[r2SCAN] Ge1 Ni2 Sn1 in Pbcm: mean Ni Bader volume = 13.0 Å^3, mean Sn Bader volume = 19.2 Å^3, mean Ge Bader volume = 15.6 Å^3
[r2SCAN] In4 Ti5 in I4/mmm: mean Ti Bader volume = 15.0 Å^3, mean In Bader volume = 24.1 Å^3
[r2SCAN] Hf1 Pt1 Sr1 in P4/nmm: mean Sr Bader volume = 22.8 Å^3, mean Hf Bader volume = 16.9 Å^3, mean Pt Bader volume = 41.8 Å^3
[r2SCAN] Ca2 Cu2 P1 Sb1 in P-6m2: mean Ca Bader volume = 13.9 Å^3, mean Cu Bader volume = 17.9 Å^3, mean Sb Bader volume = 33.4 Å^3, mean P Bader volume = 28.8 Å^3
[r2SCAN] W2Ir3Ga in P4/mmm: mean W Bader volume = 13.0 Å^3, mean Ir Bader volume = 17.0 Å^3, mean Ga Bader volume = 10.1 Å^3
[r2SCAN] S4 Sc3 Y1 in Cmmm: mean Y Bader volume = 14.5 Å^3, mean Sc Bader volume = 11.0 Å^3, mean S Bader volume = 25.2 Å^3
[r2SCAN] Co1 Mn1 P2 Zr1 in I-4m2: mean Zr Bader volume = 13.1 Å^3, mean Mn Bader volume = 10.2 Å^3, mean Co Bader volume = 10.7 Å^3, mean P Bader volume = 14.9 Å^3
[r2SCAN+rVV10] Au1 Bi4 Rh1 in P4/mmm: mean Rh Bader volume = 21.0 Å^3, mean Au Bader volume = 25.0 Å^3, mean Bi Bader volume = 28.0 Å^3
[r2SCAN] Ag1 Pd5 Ti4 in P4/mmm: mean Ti Bader volume = 10.6 Å^3, mean Pd Bader volume = 19.4 Å^3, mean Ag Bader volume = 16.4 Å^3
[r2SCAN] Rh2 Sn2 Zn3 in P63/mmc: mean Rh Bader volume = 19.7 Å^3, mean Zn Bader volume = 13.6 Å^3, mean Sn Bader volume = 20.9 Å^3
[r2SCAN] As5 Pd6 Sr2 in I4/mmm: mean Sr Bader volume = 17.9 Å^3, mean Pd Bader volume = 18.9 Å^3, mean As Bader volume = 19.9 Å^3
[r2SCAN+rVV10] Cl4 Nb1 O1 Te4 in P-1: mean Nb Bader volume = 10.3 Å^3, mean O Bader volume = 14.7 Å^3, mean Te Bader volume = 35.2 Å^3, mean Cl Bader volume = 30.0 Å^3